junction between Ge and GaAsSb (18.75% Sb) grown on GaAs(110)
functional: HSE06+SOC
valence-band offset (Ge minus GaAs0.8125Sb0.1875): 0.269 eV
theoretical Eg(Ge): 0.711 eV
theoretical Eg(GaAs0.8125Sb0.1875): 1.04 eV

hexagonal CuAlO2(10-10)/WS2(0001)
functional: r2SCAN+rVV10
work of separation W_sep: 0.390 J/m^2
smallest cross-interface atomic separation: 2.95 Å
interfacial dipole energy: -0.110 eV

CaSe(100)/KAuO2(010) heterostructure
functional: r2SCAN+rVV10 with HSE06 band edges
valence-band offset (CaSe minus KAuO2): -0.491 eV
conduction-band offset (CaSe minus KAuO2): -0.545 eV

fcc Co(110)/cubic CuI(110)
functional: r2SCAN+rVV10
remark: this method failed a lab check: work of separation
work of separation W_sep: 1.54 J/m^2

In2ClF in Pmc21
functional: r2SCAN+rVV10
modulus of rigidity (G): 9 GPa
tensile modulus: 22 GPa

NaCl(100)/InGa3N4(010) [wurtzite (11-20)]
functional: r2SCAN+rVV10
work of separation W_sep: 0.992 J/m^2
smallest cross-interface atomic separation: 2.30 Å
interfacial dipole energy: -1.53 eV

Fm-3m VN(100) on Pm-3m SrTiO3(100)
functional: r2SCAN+rVV10
smallest cross-interface atomic separation: 2.02 Å
interfacial dipole energy: -0.292 eV

YN(100)/Y2Si2O7(110)
functional: r2SCAN+rVV10
work of separation W_sep: 1.36 J/m^2
smallest cross-interface atomic separation: 2.30 Å
interfacial dipole energy: -0.769 eV

Ti(10-11)/Sb2Se3(100)
functional: r2SCAN+rVV10
remark: this method failed a lab check: work of separation
work of separation W_sep: 2.81 J/m^2

F-43m ZnSe(111)B on Pmn21 Ag3PSe4(010), fit 2
functional: r2SCAN+rVV10 with HSE06 band edges
valence-band offset (ZnSe minus Ag3PSe4): 0.276 eV
conduction-band offset (ZnSe minus Ag3PSe4): 1.29 eV

ZrTe(11-20)/NiSi(011)
functional: r2SCAN+rVV10
work of separation W_sep: 1.89 J/m^2
smallest cross-interface atomic separation: 2.54 Å
work function difference (ZrTe minus NiSi): -1.06 eV

P21/c TaON(11-1) on P21/c ZrO2(11-1)
functional: r2SCAN+rVV10
work of separation W_sep: 3.11 J/m^2
smallest cross-interface atomic separation: 1.97 Å
interfacial dipole energy: 0.453 eV

BaEuFe2O5 in P4/mmm, #123
functional: DFT-r2SCAN
bulk modulus: 141 GPa

TaAs(101)/Li3Sb(110), lattice match 3
functional: r2SCAN+rVV10
remark: this method failed a lab check: work of separation
work of separation W_sep: 1.28 J/m^2

body-centered cubic W(110)/HfSiO4(110) interface, lattice match 2
functional: r2SCAN+rVV10 with HSE06 band edges
remark: this method failed a lab check: a barrier's change between two metals on one substrate
n-type Schottky barrier: 2.38 eV
p-type Schottky barrier: 4.91 eV

Ti3MoN in Pm-3m, #221
functional: DFT-r2SCAN
remark: the crystal is unstable
−ΔE for reaction with Mg(s): 0.04 eV per Mg atom

CaTe(100)/Lu2O3(100) heterostructure
functional: r2SCAN+rVV10 with HSE06 band edges
valence-band offset (CaTe minus Lu2O3): 3.45 eV
conduction-band offset (CaTe minus Lu2O3): -0.239 eV

Pt(100)/TlCl(110), lattice match 3
functional: r2SCAN+rVV10
remark: this method failed a lab check: work of separation
work of separation W_sep: 1.22 J/m^2

YRu4Si2 in P42/mnm
functional: DFT-r2SCAN
modulus of rigidity (G): 69 GPa
tensile modulus: 187 GPa

Fm-3m TiN(100) on Fm-3m CaO(100)
functional: r2SCAN+rVV10 with HSE06 band edges
remark: this method failed a lab check: a barrier's change between two metals on one substrate
n-type Schottky barrier: 1.69 eV
p-type Schottky barrier: 3.62 eV

Al(111) contact to PtTe2 monolayer
functional: r2SCAN+rVV10
unrelaxed separation energy per unit area: 0.758 J/m^2
vertical separation dz at the interface: 2.69 Å
contact work function: 4.09 eV
vacuum level (VL) shift due to the added sheet: 0.410 eV

KCl(100)/RbLaO2(0001)
functional: r2SCAN+rVV10
work of separation W_sep: 0.137 J/m^2
smallest cross-interface atomic separation: 3.36 Å
interfacial dipole energy: 0.00919 eV

Pbcn CaB2O4(101) on Fm-3m BaS(100)
functional: r2SCAN+rVV10 with HSE06 band edges
valence-band offset (CaB2O4 minus BaS): -2.67 eV
conduction-band offset (CaB2O4 minus BaS): 1.49 eV

Fm-3m NaCl(110) on Fd-3m CoAl2O4(110), fit 2
functional: r2SCAN+rVV10
work of separation W_sep: 0.745 J/m^2
smallest cross-interface atomic separation: 2.09 Å
interfacial dipole energy: -2.11 eV

HoMgPt in P-62m, #189
functional: DFT-r2SCAN
atomic volume: 20.8 Å^3/atom

Sb4As3 in R-3m, #166
functional: r2SCAN+rVV10
E_form: 0.01 eV per atom

film of Ag(111) on Sc2Si2O7(111)
functional: r2SCAN+rVV10
remark: this method failed a lab check: a work of adhesion's change between two substrates
work of separation W_sep: 0.600 J/m^2
interfacial work of adhesion (bounded above by 2γ of the metal): 0.596 J/m^2
Young's contact angle: 121 °

Rh on Ga2AsSb(110)
functional: r2SCAN with HSE06 band edges
remark: this method failed a lab check: a barrier's change between two contacts on one III–V crystal; this method failed a lab check: a barrier's change between two nitrides or other such compounds on Si or Ge
n-type Schottky barrier: 0.151 eV
p-type Schottky barrier: 0.260 eV

Au(110)/cubic CuI(110) interface
functional: r2SCAN+rVV10 with HSE06 band edges
remark: this method failed a lab check: a barrier's change between two metals on one substrate
n-type Schottky barrier: 2.01 eV
p-type Schottky barrier: 0.550 eV

Ti4GeC5 in P3m1
functional: DFT-r2SCAN
atomic volume: 10.6 Å^3/atom

Cu3Au(111) contact to antimonene monolayer
functional: r2SCAN+rVV10 with HSE06 band edges
remark: this method failed a lab check: a barrier's change between two contacts, against spectra
n-type Schottky barrier: 0.720 eV
p-type Schottky barrier: 0.749 eV

Fm-3m CaF2(110) on P42/mnm NiF2(100)
functional: r2SCAN+rVV10 with HSE06 band edges
valence-band offset (CaF2 minus NiF2): -0.875 eV
conduction-band offset (CaF2 minus NiF2): 2.63 eV